compound & space group & functional & result \\
\hline
Fr$_{2}$SeBr$_{6}$ & Fm-3m & r2SCAN+SOC & spin-orbit splitting energy Δ$_{0}$ of the valence band 0.25 eV; valence-band spin splitting Δ$_{v}$ 0.00 meV; α (VB spin splitting) 0.00 eV Å; spin-orbit-induced spin splitting in the conduction band 0.00 meV; linear spin-splitting coefficient of the conduction band 0.00 eV Å \\
CuAlTeS & I2$_{1}$2$_{1}$2$_{1}$ & r2SCAN+SOC & spin-orbit splitting energy Δ$_{0}$ of the valence band 0.25 eV; valence-band spin splitting Δ$_{v}$ 9 meV; α (VB spin splitting) 0.18 eV Å; spin-orbit-induced spin splitting in the conduction band 0.00 meV \\
Fr2RbAlCl6 & Fm-3m & r2SCAN+SOC & spin-orbit splitting energy Δ$_{0}$ of the valence band 0.065 eV; valence-band spin splitting Δ$_{v}$ 0.00 meV; α (VB spin splitting) 0.00 eV Å; spin-orbit-induced spin splitting in the conduction band 0.00 meV; linear spin-splitting coefficient of the conduction band 0.00 eV Å \\
InAlP2 & I-42d & r2SCAN+SOC & spin-orbit splitting energy Δ$_{0}$ of the valence band 0.078 eV; valence-band spin splitting Δ$_{v}$ 0.00 meV; spin-orbit-induced spin splitting in the conduction band 1 meV; linear spin-splitting coefficient of the conduction band 0.11 eV Å \\
InAlSb2 & P-4m2 & r2SCAN+SOC & spin-orbit splitting energy Δ$_{0}$ of the valence band 0.69 eV; valence-band spin splitting Δ$_{v}$ 0.00 meV; spin-orbit-induced spin splitting in the conduction band 5 meV; linear spin-splitting coefficient of the conduction band 0.40 eV Å \\
NaLa$_{3}$SiS$_{7}$ & P6$_{3}$ & r2SCAN+SOC & spin-orbit splitting energy Δ$_{0}$ of the valence band 0.14 eV; valence-band spin splitting Δ$_{v}$ 0.00 meV; α (VB spin splitting) 0.07 eV Å; spin-orbit-induced spin splitting in the conduction band 0.00 meV \\
zinc beryllium sulfide ZnBeS$_{2}$ & Pna2$_{1}$ & r2SCAN+SOC & spin-orbit splitting energy Δ$_{0}$ of the valence band 0.075 eV; valence-band spin splitting Δ$_{v}$ 0.00 meV; spin-orbit-induced spin splitting in the conduction band 0.00 meV \\
sodium lithium yttrium selenide Na$_{2}$LiY$_{3}$Se$_{6}$ & C2/m & r2SCAN+SOC & spin-orbit splitting energy Δ$_{0}$ of the valence band 0.42 eV; valence-band spin splitting Δ$_{v}$ 0.00 meV; α (VB spin splitting) 0.00 eV Å; spin-orbit-induced spin splitting in the conduction band 0.00 meV; linear spin-splitting coefficient of the conduction band 0.00 eV Å \\
Li$_{2}$AgAsSe$_{4}$ & I-4 & r2SCAN+SOC & spin-orbit splitting energy Δ$_{0}$ of the valence band 0.25 eV; valence-band spin splitting Δ$_{v}$ 0.00 meV; spin-orbit-induced spin splitting in the conduction band 5 meV; linear spin-splitting coefficient of the conduction band 0.10 eV Å \\
YCuZnAs2 & P3m1 & r2SCAN+SOC & spin-orbit splitting energy Δ$_{0}$ of the valence band 0.21 eV; valence-band spin splitting Δ$_{v}$ 0.00 meV; α (VB spin splitting) 0.07 eV Å; spin-orbit-induced spin splitting in the conduction band 0.00 meV; linear spin-splitting coefficient of the conduction band 0.07 eV Å \\
beryllium cadmium tin arsenide BeCdSn$_{2}$As$_{4}$ & I-42m & r2SCAN+SOC & spin-orbit splitting energy Δ$_{0}$ of the valence band 0.32 eV; valence-band spin splitting Δ$_{v}$ 1 meV; α (VB spin splitting) 0.32 eV Å; spin-orbit-induced spin splitting in the conduction band 2 meV; linear spin-splitting coefficient of the conduction band 0.20 eV Å \\
MgZnS2 & Pmc21 & r2SCAN+SOC & spin-orbit splitting energy Δ$_{0}$ of the valence band 0.067 eV; valence-band spin splitting Δ$_{v}$ 0.00 meV; spin-orbit-induced spin splitting in the conduction band 0.00 meV \\
Y2MgSe4 & Fd-3m & r2SCAN+SOC & spin-orbit splitting energy Δ$_{0}$ of the valence band 0.39 eV; valence-band spin splitting Δ$_{v}$ 0.00 meV; α (VB spin splitting) 0.00 eV Å; spin-orbit-induced spin splitting in the conduction band 0.00 meV; linear spin-splitting coefficient of the conduction band 0.00 eV Å \\
K$_{2}$BaSiTe$_{4}$ & I-42m & r2SCAN+SOC & spin-orbit splitting energy Δ$_{0}$ of the valence band 0.42 eV; valence-band spin splitting Δ$_{v}$ 6 meV; α (VB spin splitting) 0.21 eV Å; spin-orbit-induced spin splitting in the conduction band 0.00 meV; linear spin-splitting coefficient of the conduction band 0.05 eV Å \\
HfSe$_{2}$S & P2$_{1}$/m & r2SCAN+SOC & spin-orbit splitting energy Δ$_{0}$ of the valence band 0.16 eV; valence-band spin splitting Δ$_{v}$ 0.00 meV; α (VB spin splitting) 0.00 eV Å; spin-orbit-induced spin splitting in the conduction band 0.00 meV; linear spin-splitting coefficient of the conduction band 0.00 eV Å \\
RhNaRb$_2$F$_6$ & Fm-3m, no. 225 & r2SCAN+SOC & spin-orbit splitting energy Δ$_{0}$ of the valence band 0.24 eV; valence-band spin splitting Δ$_{v}$ 0.00 meV; α (VB spin splitting) 0.00 eV Å; spin-orbit-induced spin splitting in the conduction band 0.00 meV; linear spin-splitting coefficient of the conduction band 0.00 eV Å \\
Cs$_{3}$AsS$_{4}$ & I-43m & r2SCAN+SOC & spin-orbit splitting energy Δ$_{0}$ of the valence band 0.031 eV; valence-band spin splitting Δ$_{v}$ 0.00 meV; spin-orbit-induced spin splitting in the conduction band 0.00 meV \\
calcium cadmium selenide Ca$_{5}$CdSe$_{6}$ & C2/m & r2SCAN+SOC & spin-orbit splitting energy Δ$_{0}$ of the valence band 0.41 eV; valence-band spin splitting Δ$_{v}$ 0.00 meV; α (VB spin splitting) 0.00 eV Å; spin-orbit-induced spin splitting in the conduction band 0.00 meV; linear spin-splitting coefficient of the conduction band 0.00 eV Å \\
BeSnAsP & I2$_{1}$2$_{1}$2$_{1}$ & r2SCAN+SOC & spin-orbit splitting energy Δ$_{0}$ of the valence band 0.22 eV; valence-band spin splitting Δ$_{v}$ 1 meV; α (VB spin splitting) 0.11 eV Å; spin-orbit-induced spin splitting in the conduction band 6 meV \\
zinc blende BePo & - & r2SCAN+SOC & spin-orbit splitting energy Δ$_{0}$ of the valence band 2.88 eV; valence-band spin splitting Δ$_{v}$ 0.00 meV; spin-orbit-induced spin splitting in the conduction band 0.00 meV \\
ordered Ga$_{0.75}$Al$_{0.25}$N & P-43m & r2SCAN+SOC & spin-orbit splitting energy Δ$_{0}$ of the valence band 0.016 eV; valence-band spin splitting Δ$_{v}$ 0.00 meV; spin-orbit-induced spin splitting in the conduction band 0.00 meV \\
thallium actinium chloride TlAcCl & R-3m & r2SCAN+SOC & spin-orbit splitting energy Δ$_{0}$ of the valence band 0.87 eV; valence-band spin splitting Δ$_{v}$ 0.00 meV; α (VB spin splitting) 0.00 eV Å; spin-orbit-induced spin splitting in the conduction band 0.00 meV; linear spin-splitting coefficient of the conduction band 0.00 eV Å \\
La$_{6}$MgGe$_{2}$S$_{14}$ & P3 & r2SCAN+SOC & spin-orbit splitting energy Δ$_{0}$ of the valence band 0.14 eV; valence-band spin splitting Δ$_{v}$ 0.00 meV; spin-orbit-induced spin splitting in the conduction band 2 meV \\
defect stannite ZnIn$_{2}$Se$_{4}$ & I-42m & r2SCAN+SOC & spin-orbit splitting energy Δ$_{0}$ of the valence band 0.37 eV; valence-band spin splitting Δ$_{v}$ 0.00 meV; α (VB spin splitting) 0.05 eV Å; spin-orbit-induced spin splitting in the conduction band 0.00 meV; linear spin-splitting coefficient of the conduction band 0.06 eV Å \\